Compound, System, Functional, Remark, Result
"SiH2Cl* ⟶ SiHCl* + H* at the Si-terminated (011) facet of RhSi (MnP structure type, lattice constants b < a < c)", -, harmonic transition-state theory on rev-vdW-DF2, this method missed its lab check on barriers, "log10(k1/s⁻¹), forward step, T = 200 °C 9.8; log10(k1/s⁻¹), forward step, T = 300 °C 10.4; log10(k1/s⁻¹), forward step, T = 400 °C 10.9; log10 of the site-normalized backward rate constant in s⁻¹ at unit coverages, 300 °C 9.4"
splitting of chemisorbed SiH3 into adsorbed SiH2 and a hydrogen adatom on Si-terminated Mo3Si(110), -, harmonic transition-state theory on r2SCAN+rVV10//rev-vdW-DF2, the same calculation in rev-vdW-DF2 missed its lab check on barriers, "log10(k1/s⁻¹), forward step, T = 200 °C 11.4; log10(k1/s⁻¹), forward step, T = 300 °C 11.7; log10(k1/s⁻¹), forward step, T = 400 °C 12.0"
AlI_ads → Al_ads + I_ads on the (111) surface of molybdenum, -, harmonic transition-state theory on rev-vdW-DF2, this method missed its lab check on barriers; the saddle is mainly another motion than the bond's breaking, "log10(k1/s⁻¹), forward step, T = 200 °C 11.7; log10(k1/s⁻¹), forward step, T = 300 °C 11.8; log10(k1/s⁻¹), forward step, T = 400 °C 11.9; log10 of the site-normalized backward rate constant in s⁻¹ at unit coverages, 300 °C 5.7; reactive sticking coefficient at 300 °C (log10) 0.0"
the reaction CHCHCCCHC* → CHCHC* + CCHC* on Ir(211), -, harmonic transition-state theory on rev-vdW-DF2, this method missed its lab check on barriers, "log10(k1/s⁻¹), forward step, T = 200 °C -1.0; log10(k1/s⁻¹), forward step, T = 300 °C 1.5; log10(k1/s⁻¹), forward step, T = 400 °C 3.2; log10 of the site-normalized backward rate constant in s⁻¹ at unit coverages, 300 °C -2.6"
reaction C5H6* → C5H5* + H* on the Rh(211) surface, -, harmonic transition-state theory on optB88-vdW//rev-vdW-DF2, the same calculation in rev-vdW-DF2 missed its lab check on barriers, "log10(k1/s⁻¹), forward step, T = 200 °C 7.2; log10(k1/s⁻¹), forward step, T = 300 °C 8.2; log10(k1/s⁻¹), forward step, T = 400 °C 8.9; log10 of the site-normalized backward rate constant in s⁻¹ at unit coverages, 300 °C 4.9; reactive sticking coefficient at 300 °C (log10) 0.0"
PF2* → PF* + F* on Ru(0001), -, harmonic transition-state theory on optB88-vdW//rev-vdW-DF2, the same calculation in rev-vdW-DF2 missed its lab check on barriers, "log10(k1/s⁻¹), forward step, T = 200 °C 6.5; log10(k1/s⁻¹), forward step, T = 300 °C 7.7; log10(k1/s⁻¹), forward step, T = 400 °C 8.5; log10 of the site-normalized backward rate constant in s⁻¹ at unit coverages, 300 °C 5.6"
Ta(CH3)Cl* → TaCl* + CH3* on Al-terminated Al3Ta(110), -, harmonic transition-state theory on RPBE//rev-vdW-DF2, the saddle has no imaginary mode on a rigid slab, "log10(k1/s⁻¹), forward step, T = 200 °C 4.4; log10(k1/s⁻¹), forward step, T = 300 °C 5.8; log10(k1/s⁻¹), forward step, T = 400 °C 6.8; log10 of the site-normalized backward rate constant in s⁻¹ at unit coverages, 300 °C 6.8"
AlH3* + ScI3* → AlH3I* + ScI2* step on the (111) surface of Al3Sc with mixed Al/Sc termination, -, harmonic transition-state theory on optB88-vdW//rev-vdW-DF2, "the same calculation in rev-vdW-DF2 missed its lab check on barriers; the barrier may be too low, as DFT didn't follow the whole path", base-10 logarithm of the per-site forward rate constant in s⁻¹ at 200 °C and unit coverages -3.0; base-10 logarithm of the per-site forward rate constant in s⁻¹ at 300 °C and unit coverages -0.4; base-10 logarithm of the per-site forward rate constant in s⁻¹ at 400 °C and unit coverages 1.5
CH3C(O)CHC(O)O* → CH3C(CH)O* + CO2* on Cu(111), -, harmonic transition-state theory on rev-vdW-DF2, this method missed its lab check on barriers, "log10(k1/s⁻¹), forward step, T = 200 °C 6.0; log10(k1/s⁻¹), forward step, T = 300 °C 7.4; log10(k1/s⁻¹), forward step, T = 400 °C 8.4; log10 of the site-normalized backward rate constant in s⁻¹ at unit coverages, 300 °C 5.7"
"Ti(CH3)Cl(a) → TiCl(a) + CH3(a), TiN(100), N/Ti termination", -, harmonic transition-state theory on optB88-vdW//rev-vdW-DF2, the same calculation in rev-vdW-DF2 missed its lab check on barriers, "log10(k1/s⁻¹), forward step, T = 200 °C -3.7; log10(k1/s⁻¹), forward step, T = 300 °C -0.7; log10(k1/s⁻¹), forward step, T = 400 °C 1.4; log10 of the site-normalized backward rate constant in s⁻¹ at unit coverages, 300 °C 10.5"
splitting of chemisorbed SiH3F into adsorbed SiH2F and a hydrogen adatom on Si-terminated NbSi2(10-12), -, harmonic transition-state theory on optB88-vdW//rev-vdW-DF2, the same calculation in rev-vdW-DF2 missed its lab check on barriers, "log10(k1/s⁻¹), forward step, T = 200 °C 12.8; log10(k1/s⁻¹), forward step, T = 300 °C 12.9; log10(k1/s⁻¹), forward step, T = 400 °C 13.0; log10 of the site-normalized backward rate constant in s⁻¹ at unit coverages, 300 °C 9.1; reactive sticking coefficient at 300 °C (log10) 0.0"
elementary step SiIOH* + * → OH* + SiI* on tetragonal WSi2(112) with Si termination, -, harmonic transition-state theory on optB88-vdW//rev-vdW-DF2, the same calculation in rev-vdW-DF2 missed its lab check on barriers, "log10(k1/s⁻¹), forward step, T = 200 °C 8.0; log10(k1/s⁻¹), forward step, T = 300 °C 8.8; log10(k1/s⁻¹), forward step, T = 400 °C 9.3; log10 of the site-normalized backward rate constant in s⁻¹ at unit coverages, 300 °C 6.7"
the reaction SiHCl2* → SiHCl* + Cl* on Mo/Si-terminated tetragonal MoSi2(110), -, harmonic transition-state theory on optB88-vdW//rev-vdW-DF2, the same calculation in rev-vdW-DF2 missed its lab check on barriers, "log10(k1/s⁻¹), forward step, T = 200 °C 12.3; log10(k1/s⁻¹), forward step, T = 300 °C 12.5; log10(k1/s⁻¹), forward step, T = 400 °C 12.6; log10 of the site-normalized backward rate constant in s⁻¹ at unit coverages, 300 °C 9.7"
splitting of surface-bound SiH3Cl into surface-bound SiH2Cl and H on the Ni/Si-terminated (111) face of NiSi already carrying 2.6 adsorbed silicon atoms per square nanometer, 1.16 nm² cell, harmonic transition-state theory on rev-vdW-DF2, this method missed its lab check on clean surfaces' barriers, "log10(k1/s⁻¹), forward step, T = 200 °C 8.7; log10(k1/s⁻¹), forward step, T = 300 °C 9.2; log10(k1/s⁻¹), forward step, T = 400 °C 9.5; log10 of the site-normalized backward rate constant in s⁻¹ at unit coverages, 300 °C 3.9; reactive sticking coefficient at 300 °C (log10) -3.1"